Calculated properties

Formula; Symmetry; Functional; Bulk modulus [GPa]
FeV3N4; P63/mmc; r2SCAN; 286
Zn₂Ir₄NaKGe₄; Pmma; r²SCAN+rVV10; 56
Mo₂KO₄; C2/c; r2SCAN; 104
Ca2Ti5O9; Pmm2; r²SCAN+U; 153